Task: estimate the DFT (r2SCAN) result for Ba2Pt4In3Sn [P-4m2].
Answer: ρ_calc 10.3 g/cc

Task: estimate the DFT (r2SCAN) result for Ti3Mn [Cmcm].
Answer: Ti 3d electron count per atom (filled states) 2.9, occupied Ti 3d band centre relative to EF -1.38 eV, Mn 3d electron count per atom (filled states) 5.7 and occupied Mn 3d band centre relative to EF -2.62 eV

Task: estimate the DFT (r2SCAN) result for Ta6NbPd [Cmmm].
Answer: tantalum 5d density of states at the Fermi energy per eV per tantalum atom 0.74, niobium 4d density of states at the Fermi energy per eV per niobium atom 0.91 and palladium 4d density of states at the Fermi energy per eV per palladium atom 0.27

Q: What does DFT (r2SCAN) give for RuCu2Al3 [P4/mmm]?
A: The color coordinate L* is 76, the CIE 1976 a* coordinate is 7, the CIELAB yellow-blue coordinate b* is 2 and the CIE 1976 a,b chroma is 7.

Task: estimate the DFT (r2SCAN) result for Zr3O3N2 [Cmc21].
Answer: elastic constant C11 290 GPa, elastic constant C12 150 GPa, elastic constant C13 120 GPa, elastic constant C22 329 GPa, elastic constant C23 102 GPa and elastic constant C33 293 GPa

Q: What does r2SCAN+U give for Cs2LiTiF6 [C2/m]?
A: The μ0M is 0.066 T.

Task: estimate the DFT (r2SCAN) result for La3Cu2In [P4/mmm].
Answer: La 5d electron count per atom (filled states) 2.3, occupied La 5d band centre relative to EF -1.78 eV, La 4f electron count per atom (filled states) 0.2, occupied La 4f band centre relative to EF -1.28 eV, Cu 3d electron count per atom (filled states) 9.7 and occupied Cu 3d band centre relative to EF -3.02 eV

Q: What does DFT (r2SCAN) give for Yb2C3 [I-43d]?
A: The real part ε1 of the complex permittivity for 633 nm light is -4.0 and the imaginary permittivity ε″ at 633 nm is 13.